Computed values

amorphous In-Ga-Zn oxide (In:Ga:Zn = 1:1:4), Ga atom (bonded to 4 O at 1.78 to 1.92 Å), defect-free, quenched sample 3 / LAK on r2SCAN geometries (remark: such values missed their lab check; a learned potential made the glass) / ⁷¹Ga quadrupolar coupling constant C_Q -23.3 MHz